{"formula": "Ba2BeNpS5", "sg": "Cmc21", "xc": "r2SCAN+rVV10", "mean Bader charge (Ba) [e]": 1.48, "mean Bader charge (Be) [e]": 1.66, "mean Bader charge (Np) [e]": 2.03, "mean Bader charge (S) [e]": -1.33}